Relaxed structures from a DFT study of interstitial H in amorphous In-Si-Zn oxide (In:Si:Zn = 3:1:2)

They can include metastable forms and reference structures, such as a clean host or a free molecule. Learned potentials proposed many of the starting structures, and made any amorphous part.

A periodic cell (HIn30O85Si10Zn20, charge +1), relaxed in HSE06:
146
Lattice="12.2445 0 0 0 12.2445 0 0 0 12.2445" pbc="T T T"
Zn 4.978 10.832 0.113
O 11.465 0.945 0.304
Zn 0.904 5.142 0.31
O 6.341 6.969 0.524
O 3.586 7.271 0.516
Zn 9.429 12.066 0.634
O 8.919 5.466 0.719
O 1.019 11.29 0.737
In 8.295 3.455 0.758
Si 2.101 7.875 0.823
In 7.122 9.029 0.903
O 4.097 4.417 0.975
O 5.067 0.323 1.095
O 0.133 3.497 1.086
In 2.814 0.258 1.157
O 7.989 10.9 1.214
O 6.572 2.484 1.352
O 10.617 7.778 1.432
O 1.099 6.736 1.472
H 10.557 8.742 1.486
In 4.944 6.189 1.842
O 5.344 9.869 1.792
O 2.192 9.038 1.943
O 2.7 1.96 2.402
In 4.652 2.893 2.365
In 8.8 6.654 2.359
O 10.367 11.833 2.487
Zn 0.997 2.775 2.726
O 8.002 8.573 2.845
O 8.73 3.384 2.892
Zn 0.858 10.191 2.882
Zn 7.529 1.788 3.027
O 3.402 11.569 3.034
In 11.969 7.287 3.106
In 5.592 11.801 3.062
O 5.484 4.662 3.249
In 8.855 10.517 3.153
In 3.863 9.358 3.263
O 11.46 1.914 3.398
O 0.648 12.045 3.459
Si 11.327 0.307 3.606
O 4.797 7.443 3.554
O 11.518 9.256 3.642
O 5.599 1.617 3.695
O 0.352 4.304 3.748
O 10.318 6.049 3.738
O 7.697 12.22 3.652
In 10.532 3.76 3.942
O 7.605 6.234 4.023
Zn 7.2 4.354 4.11
O 2.855 4.906 4.128
Zn 6.491 8.229 4.4
O 2.219 9.676 4.518
O 5.49 10.102 4.587
In 2.284 0.346 4.656
Si 1.398 5.118 4.685
Zn 4.444 5.766 4.68
O 0.939 6.718 4.66
O 10.771 12.043 5.038
O 8.89 10.178 5.337
Zn 6.056 2.005 5.546
In 8.946 6.764 5.491
Zn 8.509 12.194 5.496
O 7.633 3.21 5.558
In 10.985 9.962 5.714
O 3.974 0.336 5.839
O 1.69 1.993 5.942
O 10.553 3.571 5.971
O 4.725 3.27 6.129
Si 1.905 9.809 6.072
O 7.212 7.909 6.231
O 6.666 0.346 6.265
O 1.08 4.845 6.278
O 10.458 7.864 6.353
In 5.194 11.049 6.44
O 1.579 11.359 6.435
O 4.869 5.912 6.545
O 0.541 9.048 6.456
In 0.259 6.995 6.659
In 0.033 2.904 6.911
O 3.225 9.288 6.916
Zn 8.003 9.519 7.009
O 9.126 0.623 7.196
In 3.44 1.871 7.155
In 8.759 3.616 7.232
Si 4.827 4.448 7.238
O 8.6 5.79 7.305
Zn 6.65 6.52 7.683
O 11.056 10.897 7.789
O 11.763 1.082 7.904
Si 10.418 0.154 8.015
O 6.693 10.629 7.964
Zn 2.03 5.179 8.074
O 3.544 4.034 8.201
O 6.168 4.501 8.153
O 1.826 7.044 8.183
In 7.042 0.517 8.317
O 11.57 6.264 8.344
In 9.797 7.281 8.449
In 0.96 11.829 8.413
O 5.101 1.584 8.553
Si 3.282 9.517 8.555
O 4.168 10.91 8.59
O 10.163 3.323 8.694
O 8.911 9.143 8.736
O 0.789 3.761 8.783
O 2.438 1.056 8.894
O 7.756 2.322 8.923
O 1.788 9.88 9.107
O 3.974 8.418 9.45
O 9.881 0.087 9.575
O 6.694 7.111 9.646
In 11.276 4.705 9.725
Zn 5.795 10.506 9.679
In 5.992 3.203 9.758
In 0.804 7.625 9.832
Zn 4.152 0.386 9.883
Zn 10.513 10.346 9.912
In 2.152 2.799 10.022
O 11.206 8.536 10.061
Zn 7.699 8.732 10.127
In 9.409 2.066 10.213
O 9.518 6.049 10.183
O 6.205 0.069 10.478
O 0.357 11.599 10.483
O 4.87 5.395 10.847
O 4.208 2.901 10.953
In 4.935 7.462 10.965
O 11.117 3.062 11.138
O 7.435 3.933 11.124
O 12.142 6.081 11.146
Zn 1.902 10.38 11.139
In 7.651 5.988 11.224
O 5.982 9.41 11.246
O 2.312 4.628 11.25
O 3.389 11.566 11.482
Si 3.881 4.391 11.61
In 10.46 7.319 11.606
O 1.574 8.491 11.644
O 1.375 1.887 11.676
O 8.534 8.151 11.779
O 10.69 10.804 11.977
Si 12.024 11.728 12.006
O 8.642 1.497 12.108
Zn 6.602 0.96 12.238
Si 12.163 2.377 12.175

A periodic cell (HIn30O85Si10Zn20, charge +1), relaxed in r2SCAN:
146
Lattice="12.2445 0 0 0 12.2445 0 0 0 12.2445" pbc="T T T"
Zn 6.559 0.978 0.056
Zn 4.99 10.985 0.05
O 11.473 0.93 0.322
Zn 0.879 5.157 0.334
O 6.326 6.947 0.501
O 3.612 7.249 0.548
Zn 9.367 12.068 0.633
In 8.315 3.425 0.772
O 8.844 5.406 0.751
Si 2.117 7.856 0.821
O 0.893 11.206 0.79
In 7.095 9.03 0.873
O 4.099 4.283 0.969
In 2.657 0.355 1.091
O 0.094 3.507 1.107
O 4.841 0.505 1.215
O 7.923 10.93 1.208
O 6.639 2.393 1.373
O 1.14 6.715 1.477
O 10.552 7.604 1.514
O 5.286 9.951 1.728
In 4.988 6.047 1.809
O 2.181 9.043 1.938
In 4.676 2.71 2.32
In 8.851 6.67 2.367
O 10.408 11.858 2.44
O 2.604 1.92 2.63
Zn 0.637 10.253 2.617
Zn 0.96 2.865 2.762
O 7.925 8.582 2.841
O 8.725 3.347 2.935
In 11.901 7.334 3.045
O 3.308 11.621 3.038
In 5.665 11.718 3.043
Zn 7.606 1.729 3.082
In 9.001 10.405 3.091
O 5.499 4.525 3.238
In 3.926 9.121 3.178
O 11.456 1.956 3.43
O 4.88 7.314 3.529
O 0.643 12.06 3.484
Si 11.322 0.342 3.6
O 11.447 9.347 3.626
H 2.786 10.963 3.569
O 7.781 12.138 3.596
O 5.65 1.514 3.705
O 0.323 4.374 3.756
O 10.292 6.038 3.886
In 10.506 3.804 3.998
O 7.593 6.229 4.033
Zn 7.232 4.336 4.104
O 2.846 4.95 4.111
Zn 6.558 8.165 4.384
O 2.356 9.774 4.457
O 5.442 10.054 4.525
In 2.213 0.672 4.636
O 0.93 6.806 4.594
Si 1.389 5.207 4.661
Zn 4.509 5.631 4.673
O 10.731 12.08 5.022
O 8.913 10.136 5.329
Zn 8.558 12.151 5.411
Zn 6.055 1.985 5.527
In 8.981 6.763 5.521
O 7.622 3.199 5.585
In 11.015 9.982 5.711
O 3.928 0.395 5.811
O 1.683 2.142 6.038
O 10.506 3.62 6.034
Si 1.954 9.909 6
O 6.654 0.273 6.138
O 4.742 3.254 6.119
O 7.219 7.928 6.243
O 1.077 4.946 6.267
O 10.486 7.909 6.415
O 0.619 9.09 6.366
In 5.113 11.033 6.387
O 1.567 11.442 6.387
O 4.95 5.891 6.533
In 0.28 7.041 6.642
O 3.271 9.396 6.884
In 12.229 2.99 6.975
Zn 8.008 9.545 6.995
O 9.118 0.583 7.142
In 3.458 1.884 7.222
Si 4.892 4.429 7.234
In 8.693 3.672 7.291
O 8.609 5.84 7.366
Zn 6.668 6.55 7.684
O 11.085 10.902 7.763
O 11.739 1.11 7.915
Si 10.414 0.149 7.986
O 6.665 10.65 7.95
O 6.249 4.428 8.136
Zn 2.093 5.203 8.053
O 1.879 7.073 8.145
In 7.097 0.504 8.155
O 3.602 4.041 8.203
O 11.62 6.305 8.371
In 0.933 11.807 8.398
In 9.835 7.335 8.514
O 5.15 1.492 8.576
Si 3.285 9.527 8.551
O 4.15 10.933 8.647
O 10.147 3.382 8.733
O 0.826 3.814 8.79
O 8.889 9.212 8.762
O 2.415 1.047 8.933
O 7.775 2.241 8.949
O 1.77 9.86 9.084
O 3.984 8.397 9.406
O 9.853 0.063 9.538
O 6.688 7.078 9.63
Zn 5.806 10.504 9.675
In 6.005 3.152 9.774
In 11.294 4.755 9.771
In 0.802 7.617 9.801
Zn 4.113 0.378 9.938
Zn 10.364 10.318 9.898
In 2.06 2.749 10.082
O 11.202 8.567 10.071
Zn 7.647 8.729 10.115
In 9.473 2.056 10.217
O 9.575 6.093 10.251
O 0.393 11.634 10.515
O 5.997 12.199 10.775
O 4.181 2.833 10.923
O 4.826 5.35 10.85
O 11.358 2.963 11.022
In 4.922 7.434 10.959
O 7.435 3.909 11.115
Zn 1.883 10.342 11.119
In 7.689 5.983 11.235
O 12.18 6.112 11.164
O 5.952 9.377 11.226
O 2.276 4.551 11.289
O 3.291 11.569 11.519
Si 3.86 4.316 11.603
O 1.598 8.474 11.633
In 10.506 7.42 11.731
O 8.509 8.166 11.755
O 1.505 1.825 11.898
O 10.593 10.83 11.906
Si 11.954 11.694 11.992
O 8.701 1.508 12.092
Si 12.224 2.336 12.236

A periodic cell (HIn30O85Si10Zn20, charge +1), relaxed in HSE06:
146
Lattice="12.2445 0 0 0 12.2445 0 0 0 12.2445" pbc="T T T"
Zn 6.562 0.971 0.068
Zn 4.992 10.989 0.058
O 11.473 0.938 0.314
Zn 0.883 5.169 0.335
O 6.312 6.964 0.488
O 3.616 7.256 0.55
Zn 9.384 12.063 0.619
In 8.294 3.423 0.765
O 8.783 5.4 0.773
Si 2.128 7.865 0.826
O 0.9 11.23 0.79
In 7.094 9.034 0.869
O 4.122 4.29 0.955
In 2.665 0.362 1.095
O 0.104 3.506 1.098
O 4.843 0.498 1.233
O 7.936 10.924 1.189
O 6.632 2.395 1.377
O 1.148 6.731 1.482
O 10.572 7.541 1.506
O 5.296 9.962 1.742
In 4.994 6.057 1.792
O 2.205 9.053 1.936
In 4.672 2.725 2.319
In 8.867 6.67 2.37
O 10.401 11.839 2.453
O 2.611 1.927 2.597
Zn 0.648 10.258 2.615
Zn 0.95 2.85 2.756
O 7.939 8.584 2.822
O 8.727 3.342 2.934
Zn 7.593 1.728 3.066
In 11.902 7.325 3.052
In 8.953 10.429 3.081
O 3.296 11.643 3.062
In 5.631 11.737 3.061
O 5.492 4.543 3.226
In 3.941 9.121 3.18
O 11.439 1.94 3.427
O 4.884 7.319 3.514
O 0.64 12.062 3.499
Si 11.316 0.329 3.605
O 11.486 9.322 3.625
H 2.802 10.96 3.577
O 7.751 12.138 3.592
O 5.639 1.534 3.703
O 0.316 4.343 3.779
O 10.289 6.024 3.893
In 10.502 3.787 4.005
O 7.613 6.244 4.03
Zn 7.238 4.352 4.083
O 2.825 4.951 4.137
Zn 6.571 8.153 4.377
O 2.385 9.771 4.466
O 5.436 10.074 4.531
O 0.896 6.781 4.612
In 2.204 0.645 4.663
Si 1.367 5.193 4.681
Zn 4.49 5.644 4.663
O 10.731 12.063 5.023
O 8.918 10.129 5.312
Zn 8.559 12.135 5.411
Zn 6.074 2.014 5.517
In 8.987 6.761 5.523
O 7.628 3.236 5.592
In 11.016 9.967 5.689
O 3.919 0.382 5.828
O 1.692 2.125 6.045
O 10.523 3.58 6.032
Si 1.96 9.897 6.002
O 6.655 0.292 6.133
O 4.74 3.246 6.134
O 7.232 7.92 6.241
O 1.058 4.937 6.283
O 0.618 9.083 6.346
O 10.483 7.905 6.414
In 5.127 11.048 6.387
O 1.569 11.426 6.39
O 4.944 5.882 6.526
In 0.272 7.045 6.657
O 3.266 9.385 6.893
In 0.004 2.977 6.972
Zn 8.016 9.534 7.001
O 9.123 0.574 7.143
In 3.471 1.88 7.223
Si 4.878 4.429 7.236
In 8.726 3.674 7.276
O 8.618 5.831 7.355
Zn 6.668 6.534 7.683
O 11.086 10.898 7.758
O 11.748 1.1 7.896
O 6.681 10.676 7.944
Si 10.423 0.144 7.978
In 7.1 0.523 8.133
O 6.226 4.436 8.144
Zn 2.072 5.198 8.058
O 3.586 4.044 8.191
O 1.845 7.069 8.172
O 11.598 6.292 8.366
In 0.945 11.817 8.393
In 9.829 7.316 8.515
O 5.161 1.494 8.576
Si 3.287 9.537 8.551
O 4.165 10.933 8.633
O 10.129 3.385 8.747
O 0.812 3.796 8.8
O 8.896 9.182 8.765
O 2.422 1.06 8.928
O 7.776 2.234 8.956
O 1.782 9.89 9.082
O 3.974 8.413 9.419
O 9.874 0.072 9.53
O 6.694 7.07 9.637
Zn 5.813 10.526 9.673
In 6.012 3.153 9.762
In 11.284 4.751 9.769
In 0.796 7.604 9.829
Zn 4.114 0.379 9.938
Zn 10.397 10.314 9.879
In 2.072 2.759 10.079
O 11.21 8.552 10.085
Zn 7.663 8.707 10.132
In 9.472 2.043 10.211
O 9.567 6.094 10.261
O 0.402 11.641 10.51
O 4.803 5.382 10.844
O 5.978 12.196 10.794
O 4.188 2.859 10.902
O 11.317 2.98 11.039
In 4.928 7.448 10.952
O 7.399 3.92 11.126
Zn 1.885 10.349 11.117
In 7.68 5.982 11.243
O 12.171 6.104 11.158
O 5.972 9.379 11.213
O 2.278 4.548 11.293
O 3.29 11.577 11.537
Si 3.864 4.333 11.594
O 1.605 8.476 11.638
In 10.5 7.413 11.728
O 8.515 8.156 11.777
O 1.485 1.832 11.864
O 10.615 10.841 11.892
Si 11.969 11.711 11.985
O 8.696 1.517 12.087
Si 12.215 2.346 12.223

A periodic cell (HIn30O85Si10Zn20, charge +1), relaxed in r2SCAN:
146
Lattice="12.2445 0 0 0 12.2445 0 0 0 12.2445" pbc="T T T"
Zn 4.999 10.792 0.077
O 11.393 1.038 0.24
Zn 0.949 5.189 0.292
O 6.311 6.973 0.5
O 3.578 7.338 0.515
Zn 9.362 12.046 0.627
In 8.28 3.421 0.782
O 8.773 5.408 0.764
Si 2.081 7.931 0.827
O 0.902 11.499 0.78
In 7.152 8.996 0.921
O 4.061 4.404 1.004
O 5.142 0.274 1.063
O 0.156 3.555 1.102
In 2.97 0.306 1.152
O 7.984 10.876 1.259
O 6.531 2.494 1.355
O 1.136 6.752 1.466
O 10.535 7.567 1.513
H 0.617 11.662 1.721
In 4.926 6.196 1.843
O 5.346 9.839 1.76
O 2.136 9.107 1.957
In 4.671 2.918 2.432
In 8.832 6.653 2.383
O 10.419 11.825 2.426
O 2.705 1.927 2.5
Zn 1.021 2.819 2.718
O 8.737 3.328 2.912
O 7.961 8.572 2.9
In 11.854 7.229 3.039
O 3.454 11.558 3.011
In 5.721 11.728 3.028
Zn 7.548 1.764 3.053
In 9.006 10.412 3.148
In 3.884 9.354 3.231
Zn 0.833 9.921 3.24
O 5.495 4.674 3.275
O 0.661 11.918 3.348
O 11.542 1.878 3.393
Si 11.354 0.271 3.581
O 4.788 7.441 3.555
O 7.798 12.187 3.624
O 5.621 1.561 3.696
O 0.345 4.324 3.726
O 11.38 9.21 3.782
In 10.536 3.73 3.949
O 10.269 5.965 3.886
O 7.57 6.251 4.043
Zn 7.223 4.367 4.112
O 2.853 4.943 4.055
Zn 6.519 8.193 4.396
In 2.33 0.406 4.554
Si 1.398 5.165 4.635
O 0.906 6.76 4.595
O 2.271 9.613 4.567
O 5.518 10.076 4.561
Zn 4.439 5.78 4.679
O 10.825 12.018 5.02
O 8.883 10.188 5.378
Zn 6.06 2.009 5.543
O 7.63 3.211 5.549
In 8.955 6.737 5.527
Zn 8.514 12.188 5.47
O 3.974 0.326 5.82
In 10.96 9.968 5.822
O 1.702 2.014 5.878
O 10.555 3.544 5.979
O 4.72 3.288 6.094
Si 1.934 9.827 6.115
O 6.669 0.337 6.223
O 1.109 4.885 6.239
O 7.196 7.895 6.266
O 10.439 7.893 6.431
In 5.193 11.028 6.405
O 1.583 11.387 6.392
O 4.801 5.938 6.542
O 0.568 9.069 6.505
In 0.246 7.003 6.624
In 0.059 2.94 6.895
O 3.284 9.343 6.938
Zn 7.988 9.512 7.006
In 3.438 1.87 7.128
O 9.139 0.638 7.158
In 8.762 3.617 7.232
Si 4.806 4.466 7.215
O 8.614 5.794 7.363
Zn 6.665 6.521 7.7
O 11.781 1.123 7.893
O 6.675 10.627 7.939
O 11.056 10.947 7.855
Si 10.415 0.23 8.039
O 6.151 4.535 8.128
Zn 2.047 5.22 8.059
O 1.852 7.078 8.131
O 3.534 4.025 8.196
In 7.053 0.524 8.277
O 11.6 6.291 8.346
In 0.956 11.846 8.379
O 5.1 1.596 8.522
In 9.816 7.317 8.515
Si 3.302 9.515 8.591
O 10.179 3.35 8.7
O 4.176 10.907 8.689
O 7.739 2.356 8.83
O 0.799 3.801 8.76
O 8.898 9.215 8.764
O 2.446 1.056 8.881
O 1.778 9.881 9.076
O 3.911 8.376 9.497
O 9.863 0.196 9.587
O 6.702 7.103 9.649
In 5.987 3.221 9.736
In 11.283 4.753 9.74
Zn 5.858 10.52 9.681
In 0.807 7.643 9.797
Zn 10.373 10.328 9.847
Zn 4.166 0.403 9.868
In 2.165 2.825 9.988
O 11.196 8.566 10.06
Zn 7.685 8.736 10.139
In 9.322 2.189 10.239
O 9.574 6.098 10.254
O 6.21 0.1 10.451
O 0.478 11.669 10.503
O 4.95 5.327 10.882
O 4.218 2.852 10.981
O 7.554 3.859 11.037
In 4.95 7.435 10.981
Zn 1.941 10.373 11.048
O 12.208 6.129 11.133
O 11.056 3.18 11.187
O 2.355 4.651 11.225
In 7.689 5.967 11.233
O 5.984 9.417 11.235
O 3.366 11.572 11.516
Si 3.905 4.355 11.629
O 1.339 1.958 11.652
In 10.527 7.411 11.725
O 1.534 8.57 11.657
O 8.529 8.159 11.769
O 10.637 10.896 11.843
Si 11.932 11.849 11.89
O 8.601 1.468 12.12
Zn 6.6 0.991 12.204
Si 12.137 2.468 12.166

A periodic cell (HIn30O85Si10Zn20, charge +1), relaxed in HSE06:
146
Lattice="12.2445 0 0 0 12.2445 0 0 0 12.2445" pbc="T T T"
Zn 5.018 10.78 0.094
O 11.371 1.062 0.227
Zn 0.958 5.203 0.289
O 6.298 6.998 0.488
O 3.585 7.348 0.518
Zn 9.383 12.036 0.611
In 8.278 3.41 0.767
O 8.694 5.401 0.788
Si 2.095 7.94 0.834
O 0.911 11.559 0.781
In 7.157 8.992 0.929
O 4.092 4.423 0.986
O 5.167 0.251 1.093
O 0.149 3.566 1.082
In 3.009 0.275 1.196
O 8.014 10.856 1.242
O 6.534 2.495 1.353
O 1.146 6.769 1.471
O 10.554 7.494 1.503
H 0.616 11.695 1.716
In 4.937 6.206 1.83
O 5.362 9.844 1.788
O 2.164 9.12 1.958
O 2.732 1.964 2.392
In 4.68 2.93 2.412
In 8.848 6.645 2.388
O 10.421 11.806 2.443
Zn 1.025 2.803 2.683
O 8.752 3.313 2.9
O 7.981 8.569 2.89
Zn 7.542 1.758 3.029
In 11.852 7.213 3.046
In 8.974 10.428 3.14
O 3.456 11.571 3.058
In 5.703 11.742 3.064
In 3.9 9.352 3.246
Zn 0.853 9.915 3.244
O 5.492 4.684 3.26
O 11.546 1.857 3.389
O 0.673 11.912 3.356
O 4.796 7.443 3.544
Si 11.362 0.254 3.586
O 7.779 12.181 3.621
O 5.62 1.58 3.691
O 0.346 4.293 3.729
O 11.417 9.179 3.784
In 10.543 3.707 3.946
O 10.269 5.946 3.892
O 7.59 6.258 4.041
Zn 7.233 4.374 4.084
O 2.835 4.944 4.072
Zn 6.532 8.183 4.393
In 2.3 0.339 4.631
Si 1.38 5.147 4.642
O 0.875 6.733 4.611
O 2.289 9.61 4.585
O 5.518 10.084 4.579
Zn 4.425 5.783 4.666
O 10.849 11.996 5.025
O 8.891 10.185 5.367
Zn 6.078 2.04 5.532
In 8.959 6.726 5.529
Zn 8.505 12.173 5.478
O 7.639 3.244 5.551
In 10.96 9.952 5.806
O 3.964 0.302 5.853
O 1.707 1.98 5.901
O 10.567 3.502 5.968
O 4.715 3.284 6.109
Si 1.934 9.8 6.131
O 6.665 0.357 6.221
O 1.088 4.867 6.241
O 7.21 7.887 6.267
O 10.428 7.889 6.429
In 5.214 11.038 6.413
O 1.579 11.359 6.411
O 4.789 5.932 6.532
O 0.56 9.053 6.493
In 0.226 6.998 6.633
In 0.066 2.925 6.895
O 3.275 9.319 6.957
Zn 7.999 9.502 7.015
In 3.454 1.868 7.129
O 9.143 0.624 7.161
In 8.789 3.611 7.218
Si 4.788 4.471 7.215
O 8.619 5.781 7.354
Zn 6.666 6.511 7.702
O 11.788 1.107 7.878
O 6.693 10.651 7.935
O 11.054 10.941 7.861
Si 10.42 0.222 8.038
Zn 2.018 5.22 8.047
O 6.12 4.549 8.138
O 3.511 4.033 8.184
O 1.81 7.078 8.153
In 7.045 0.543 8.265
O 11.567 6.271 8.332
In 0.972 11.867 8.39
O 5.108 1.61 8.519
In 9.806 7.3 8.513
Si 3.301 9.524 8.6
O 10.174 3.341 8.703
O 4.187 10.905 8.681
O 7.738 2.362 8.818
O 0.776 3.801 8.757
O 8.903 9.187 8.773
O 2.462 1.075 8.88
O 1.786 9.912 9.08
O 3.897 8.392 9.519
O 9.878 0.212 9.584
In 5.991 3.227 9.724
In 11.26 4.749 9.736
O 6.709 7.101 9.659
Zn 5.863 10.541 9.679
In 0.803 7.633 9.826
Zn 10.409 10.318 9.834
Zn 4.168 0.413 9.87
In 2.175 2.862 9.964
O 11.205 8.549 10.075
In 9.303 2.182 10.228
Zn 7.704 8.717 10.164
O 9.56 6.103 10.259
O 6.195 0.116 10.445
O 0.501 11.688 10.502
O 4.946 5.356 10.872
O 4.219 2.881 10.959
O 7.53 3.861 11.035
In 4.956 7.449 10.977
O 12.197 6.118 11.122
Zn 1.944 10.382 11.058
O 10.932 3.239 11.24
O 2.366 4.668 11.225
In 7.676 5.961 11.239
O 6.004 9.427 11.227
O 1.224 2.017 11.531
Si 3.914 4.378 11.617
O 3.377 11.568 11.554
In 10.52 7.4 11.72
O 1.543 8.571 11.665
O 8.538 8.15 11.796
O 10.674 10.917 11.828
Si 11.949 11.892 11.879
O 8.589 1.463 12.111
Si 12.072 2.512 12.137
Zn 6.602 0.982 12.211

A periodic cell (HIn30O85Si10Zn20, charge -1), relaxed in r2SCAN:
146
Lattice="12.2445 0 0 0 12.2445 0 0 0 12.2445" pbc="T T T"
O 8.542 1.449 0.022
Si 12.199 2.405 0.011
O 3.739 7.122 0.197
Zn 4.867 10.719 0.154
O 11.45 0.993 0.376
Zn 1.008 5.185 0.351
O 6.379 6.973 0.486
Si 2.362 7.876 0.592
O 0.957 11.306 0.654
O 6.167 2.721 0.752
In 8.087 3.397 0.897
O 8.735 5.381 0.9
Zn 9.367 12.085 0.855
O 3.992 4.469 0.975
In 7.187 8.996 1.022
O 5.036 0.228 1.15
In 2.792 0.349 1.105
O 0.247 3.516 1.164
O 1.452 6.781 1.381
O 2.743 9.145 1.509
O 7.886 10.976 1.528
O 10.734 7.354 1.628
In 4.98 6.165 1.791
O 5.423 9.883 1.825
In 4.787 2.839 2.287
Zn 1.177 10.207 2.325
O 2.892 1.999 2.388
In 8.997 6.607 2.541
O 10.496 11.716 2.563
Zn 1.196 2.795 2.75
In 0.122 7.905 2.825
O 8.552 3.521 2.942
O 2.69 11.427 2.937
In 6.151 11.752 2.857
O 7.984 8.527 2.961
O 5.416 4.637 3.25
O 0.468 0.972 3.323
In 3.939 9.438 3.271
In 9.002 10.352 3.393
O 6.008 1.592 3.497
O 4.788 7.437 3.495
H 11.369 9.854 3.564
Si 11.207 0.419 3.716
Zn 8.213 1.801 3.811
O 10.263 1.732 3.903
O 0.265 4.038 3.882
O 7.973 12.133 3.921
O 2.667 4.989 3.977
O 10.755 9.224 3.992
In 10.418 3.82 4.098
Zn 7.115 4.385 4.144
O 10.162 5.891 4.139
O 7.506 6.26 4.126
Zn 6.503 8.031 4.418
O 0.608 6.684 4.505
O 2.324 9.309 4.543
O 5.537 10.221 4.53
In 2.066 0.392 4.639
Si 1.221 5.153 4.601
Zn 4.275 5.774 4.58
O 11.377 11.777 5.052
Zn 5.932 1.939 5.398
O 7.678 3.091 5.495
O 3.948 0.453 5.647
In 8.927 6.669 5.652
O 8.841 10.243 5.694
Zn 8.34 12.107 5.819
O 1.641 2.001 6.041
Si 1.953 9.706 6.026
O 4.718 3.264 6.05
In 10.908 9.976 6.064
O 10.548 3.688 6.155
O 1.063 4.949 6.245
O 6.559 0.428 6.401
O 4.686 5.917 6.431
O 7.151 7.846 6.35
In 5.101 11.107 6.383
O 1.67 11.289 6.354
O 0.552 9.025 6.477
In 0.168 6.967 6.609
O 10.383 7.892 6.587
O 3.284 9.279 6.922
In 0.036 2.977 6.971
O 9.285 0.861 7.115
In 3.431 1.869 7.148
Si 4.761 4.475 7.135
Zn 7.882 9.439 7.18
In 8.745 3.496 7.289
O 8.619 5.734 7.49
Zn 6.728 6.473 7.779
O 11.806 1.177 8.039
O 6.587 10.629 7.992
O 11.038 11.032 7.966
Si 10.404 0.339 8.135
O 3.506 4.026 8.125
O 6.102 4.572 8.065
Zn 2.047 5.241 8.055
O 1.877 7.099 8.136
O 11.62 6.311 8.433
In 0.95 11.833 8.364
In 6.867 0.524 8.472
Si 3.298 9.602 8.532
O 4.086 11.058 8.518
O 5.019 1.667 8.611
In 9.811 7.325 8.628
O 10.107 3.366 8.845
O 0.791 3.843 8.803
O 2.392 1.056 8.898
O 7.665 2.341 8.891
O 8.905 9.238 8.881
O 1.791 9.912 9.078
O 4.183 8.631 9.435
O 9.726 0.255 9.622
O 6.841 7.109 9.707
Zn 5.672 10.385 9.678
In 5.97 3.358 9.792
In 11.283 4.741 9.831
In 0.775 7.591 9.78
Zn 4.091 0.428 9.913
In 2.114 2.804 10.026
Zn 10.418 10.396 9.955
O 11.224 8.604 10.15
Zn 7.743 8.825 10.303
In 9.243 2.243 10.385
O 9.643 6.153 10.379
O 6.12 0.008 10.477
O 0.27 11.637 10.467
O 5.002 5.225 10.792
In 5.077 7.396 10.87
O 4.141 2.839 10.961
O 7.703 3.894 11.002
Zn 1.839 10.423 11.102
O 11.165 3.1 11.225
O 2.342 4.66 11.174
O 12.229 6.113 11.203
O 6.043 9.419 11.315
In 7.801 5.983 11.357
O 1.678 8.503 11.489
O 3.364 11.575 11.468
Si 3.886 4.354 11.611
O 1.408 1.868 11.742
In 10.617 7.461 11.845
O 8.63 8.249 11.913
O 10.546 10.918 11.965
Si 11.918 11.783 11.984
Zn 6.423 1.007 12.14
